Simulation summary

[r²SCAN] CaPd4Au8 (space group I4/mmm): average Bader volume of Ca = 13.7 Å³, average Bader volume of Pd = 15.6 Å³, average Bader volume of Au = 20.0 Å³
[r²SCAN] Y2Ni6B (space group R-3m, #166): ε′(633 nm) = 2.2, absorptive part ε_2 of the complex permittivity for 633 nm light = 28
[r²SCAN] Y3Mg3RhAu2 (space group P-62m, #189): ε′(633 nm) = -5.8, absorptive part ε_2 of the complex permittivity for 633 nm light = 16
[r²SCAN] Zr7As2P2 (space group Imm2, #44): CIE 1976 lightness = 73, a* (CIELAB colour) = 3, colour coordinate b* = 2, C* value in CIELAB color space = 4
[r²SCAN] MgZr2Zn2 (space group Cmmm, #65): average Bader volume of Mg = 8.1 Å³, average Bader volume of Zr = 22.5 Å³, average Bader volume of Zn = 21.3 Å³
[r²SCAN] VInSn4 (space group P4/mcc, #124): bulk modulus B = 48 GPa
[r²SCAN+U] SrFeAlO4 (space group I-4, #82): hole effective mass m_h* in the (001) plane = 22 m_0, c-axis hole effective mass = 20 m_0
[r²SCAN+rVV10] RbUSe2F (space group P21/m, #11): average Bader volume of Rb = 28.1 Å³, average Bader volume of U = 20.5 Å³, average Bader volume of Se = 40.5 Å³, average Bader volume of F = 17.0 Å³
[r²SCAN] Hf2NbAl (space group P4/mmm, #123): magnitude of m_s(Nb) with SOC = 0.44 Bohr magnetons
[r²SCAN] Ba3YPd2O9 (space group P63/mmc, #194): Curie temperature (Tc) = 55 K, mean-field ordering temperature = 85 K, Θ_CW = 85 K, bandwidth of the spin-wave dispersion = 163 meV
[r²SCAN] Mg2ZrTiN4 (space group P2/m, #10): slope of E_g versus pressure = -4.5 meV/GPa, theoretical change in band gap per unit volumetric strain = 0.90 eV, theoretical a_V (lowest direct gap) = 0.90 eV, modulus of hydrostatic compression = 200 GPa
[r²SCAN] Ce6S5Cl (space group C2/m, #12): closest Ce–S contact distance = 2.82 Å, closest Ce–Cl contact distance = 2.97 Å
[r²SCAN] CaPd3Sn (space group Cmcm), 119Sn Mössbauer spectrum: tin isomer shift referenced to SnO2 or CaSnO3 = 1.79 mm/s, tin quadrupole splitting Δ = 1.29 mm/s, Sn-site V_zz = -15.0 ×10²¹ V/m², electric field gradient asymmetry η at the tin nucleus = 0.47
[r²SCAN] Ti2Ni9Pt (space group P4/mmm, #123): CIE 1976 lightness = 83, a* (CIELAB colour) = 0.00, colour coordinate b* = -3, C* value in CIELAB color space = 3
[r²SCAN+U] Sr3Ni2PuO9 (space group P-3m1): theoretical fundamental gap including spin–orbit effects = 0.00 eV
[r²SCAN+U] rock-salt EuS: mean Eu spin magnetic moment including the spin polarization it induces = 6.99 Bohr magnetons